HSE06 hybrid DFT predicts that a technetium substitutional on silicon in α-quartz O₂Si (P3₂21) (charge -1, spin 2, about C2 symmetry, nucleus: O with 1 Si at 1.57 Å and 1 Tc at 1.93 Å, 1.93 Å from the atom with the most spin, mean of 2 alike) has an oxygen-17 hyperfine interaction tensor eigenvalue closest to zero of -2.96 MHz, an oxygen-17 hyperfine interaction tensor eigenvalue with the middle absolute value of -7.54 MHz, a ¹⁷O A-tensor eigenvalue of largest magnitude of -11.0 MHz and an A_iso^core(¹⁷O) of 3.15 MHz.
HSE06 hybrid DFT gives a titanium substitutional on germanium in α-quartz GeO₂ (charge +1, spin 1/2, about C1 symmetry, nucleus: O with 1 Ge at 1.76 Å and 1 Ti at 1.76 Å, 2.88 Å from the atom with the most spin) (remark: a lower, rearranged state exists) an oxygen-17 hyperfine interaction tensor eigenvalue closest to zero of 1.57 MHz, an oxygen-17 hyperfine interaction tensor eigenvalue with the middle absolute value of 2.26 MHz, a ¹⁷O A-tensor eigenvalue of largest magnitude of -12.5 MHz and an A_iso^core(¹⁷O) of 4.17 MHz.
HSE06 hybrid DFT predicts that Al on Hf's site next to Ta on Hf's site in HfO2 (Pca21) (charge -1, spin 1/2, about C1 symmetry, nucleus: O with 1 Ta at 2.04 Å and 2 Hf at 2.10 to 2.15 Å, 2.04 Å from the atom with the most spin) (remark: the electron may be partly the host's own) has an oxygen-17 hyperfine interaction tensor eigenvalue closest to zero of -4.61 MHz, an oxygen-17 hyperfine interaction tensor eigenvalue with the middle absolute value of 7.36 MHz, a ¹⁷O A-tensor eigenvalue of largest magnitude of 8.54 MHz and an A_iso^core(¹⁷O) of 1.39 MHz.
HSE06 hybrid DFT gives a nitrogen substitutional on oxygen paired with a nitrogen substitutional on oxygen in baddeleyite (O₂Zr) (charge +2, spin 1, on the O site with 3 Zr at a mean 2.09 Å and the O site with 3 Zr at a mean 2.09 Å, about C1 symmetry, nucleus: O with 3 Zr at 2.07 to 2.12 Å, 2.67 Å from the atom with the most spin) (remark: the ground state is unsure) an oxygen-17 hyperfine interaction tensor eigenvalue closest to zero of -1.96 MHz, an oxygen-17 hyperfine interaction tensor eigenvalue with the middle absolute value of -2.08 MHz, a ¹⁷O A-tensor eigenvalue of largest magnitude of -7.97 MHz and an A_iso^core(¹⁷O) of 1.44 MHz.
HSE06 hybrid DFT predicts that C on O's site next to Y on Zr's site in HfZrO4 (Pc) (polar orthorhombic phase, Hf and Zr in alternate (001) planes, charge 0, spin 1/2, on the O site with 2 Hf and 1 Zr at a mean 2.11 Å, about C1 symmetry, nucleus: O with 1 Zr at 2.00 Å, 1 Hf at 2.05 Å and 1 Y at 2.28 Å, 2.81 Å from the atom with the most spin) (remark: this charge is never the stable one) has an oxygen-17 hyperfine interaction tensor eigenvalue closest to zero of -3.89 MHz, an oxygen-17 hyperfine interaction tensor eigenvalue with the middle absolute value of -4.28 MHz, a ¹⁷O A-tensor eigenvalue of largest magnitude of -11.7 MHz and an A_iso^core(¹⁷O) of 1.55 MHz.
HSE06 hybrid DFT predicts that an osmium substitutional on aluminum in α-Al₂O₃ (R3̄c) (charge +3, spin 1, about C1 symmetry, nucleus: O with 3 Al at 1.92 to 2.13 Å and 1 Os at 1.96 Å, 1.96 Å from the atom with the most spin) has an oxygen-17 hyperfine interaction tensor eigenvalue closest to zero of -3.99 MHz, an oxygen-17 hyperfine interaction tensor eigenvalue with the middle absolute value of 5.29 MHz, a ¹⁷O A-tensor eigenvalue of largest magnitude of -11.5 MHz and an A_iso^core(¹⁷O) of 5.29 MHz.
HSE06 hybrid DFT gives Y on Hf's site next to interstitial H in HfSiO4 (I41/amd) (charge -1, spin 1/2, about C1 symmetry, nucleus: O with 1 Si at 1.65 Å and 2 Hf at 2.13 to 2.20 Å, 2.11 Å from the atom with the most spin) (remark: this charge is never the stable one) an oxygen-17 hyperfine interaction tensor eigenvalue closest to zero of -23.9 MHz, an oxygen-17 hyperfine interaction tensor eigenvalue with the middle absolute value of -24.0 MHz, a ¹⁷O A-tensor eigenvalue of largest magnitude of -51.1 MHz and an A_iso^core(¹⁷O) of 6.73 MHz.
HSE06 hybrid DFT predicts that Bi on In's site in bixbyite In2O3 (Ia-3) (charge +1, spin 1/2, on the In site with 6 O at a mean 2.19 Å, about C2 symmetry, nucleus: O with 3 In at 2.16 to 2.25 Å and 1 Bi at 2.25 Å, 2.25 Å from the atom with the most spin, mean of 2 alike) has an oxygen-17 hyperfine interaction tensor eigenvalue closest to zero of -21.2 MHz, an oxygen-17 hyperfine interaction tensor eigenvalue with the middle absolute value of -21.3 MHz, a ¹⁷O A-tensor eigenvalue of largest magnitude of -79.3 MHz and an A_iso^core(¹⁷O) of 16.2 MHz.
HSE06 hybrid DFT predicts that an osmium substitutional on titanium in rutile O₂Ti (P4₂/mnm) (charge +1, spin 3/2, about D2h symmetry, nucleus: O with 1 Os at 1.96 Å and 2 Ti at 1.99 to 2.00 Å, 1.96 Å from the atom with the most spin, mean of 2 alike) has an oxygen-17 hyperfine interaction tensor eigenvalue closest to zero of -0.57 MHz, an oxygen-17 hyperfine interaction tensor eigenvalue with the middle absolute value of -5.01 MHz, a ¹⁷O A-tensor eigenvalue of largest magnitude of 5.26 MHz and an A_iso^core(¹⁷O) of 3.41 MHz.
HSE06 hybrid DFT predicts that a platinum substitutional on gallium in monoclinic Ga₂O₃ (charge 0, spin 1/2, on the Ga site with 6 O at a mean 2.00 Å, about C1 symmetry, nucleus: O with 3 Ga at 1.84 to 2.01 Å and 1 Pt at 2.29 Å, 2.29 Å from the atom with the most spin) has an oxygen-17 hyperfine interaction tensor eigenvalue closest to zero of -75.8 MHz, an oxygen-17 hyperfine interaction tensor eigenvalue with the middle absolute value of -76.0 MHz, a ¹⁷O A-tensor eigenvalue of largest magnitude of -141 MHz and an A_iso^core(¹⁷O) of 17.4 MHz.
HSE06 hybrid DFT predicts that a fluorine substitutional on oxygen paired with a boron substitutional on magnesium in MgO (charge -1, spin 1/2, about Cs symmetry, nucleus: O with 1 B at 1.41 Å and 5 Mg at 2.01 to 2.42 Å, 1.41 Å from the atom with the most spin) has an oxygen-17 hyperfine interaction tensor eigenvalue closest to zero of 0.99 MHz, an oxygen-17 hyperfine interaction tensor eigenvalue with the middle absolute value of 2.64 MHz, a ¹⁷O A-tensor eigenvalue of largest magnitude of -43.6 MHz and an A_iso^core(¹⁷O) of 11.6 MHz.
HSE06 hybrid DFT predicts that a calcium substitutional on yttrium paired with a calcium substitutional on yttrium in bixbyite O₃Y₂ (charge -1, spin 1/2, on the Y site with 6 O at a mean 2.28 Å and the Y site with 6 O at a mean 2.28 Å, about C1 symmetry, nucleus: O with 3 Y at 2.24 to 2.27 Å and 1 Ca at 2.38 Å, 2.98 Å from the atom with the most spin) (remark: this charge is never the stable one) has an oxygen-17 hyperfine interaction tensor eigenvalue closest to zero of 1.33 MHz, an oxygen-17 hyperfine interaction tensor eigenvalue with the middle absolute value of 1.38 MHz, a ¹⁷O A-tensor eigenvalue of largest magnitude of -18.0 MHz and an A_iso^core(¹⁷O) of 5.32 MHz.
HSE06 hybrid DFT predicts that a rhodium substitutional on tin in cassiterite (O₂Sn) (charge 0, spin 1/2, about D2h symmetry, nucleus: O with 1 Rh at 2.01 Å and 2 Sn at 2.06 to 2.07 Å, 2.01 Å from the atom with the most spin, mean of 4 alike) has an oxygen-17 hyperfine interaction tensor eigenvalue closest to zero of 1.80 MHz, an oxygen-17 hyperfine interaction tensor eigenvalue with the middle absolute value of 4.33 MHz, a ¹⁷O A-tensor eigenvalue of largest magnitude of -12.7 MHz and an A_iso^core(¹⁷O) of 2.83 MHz.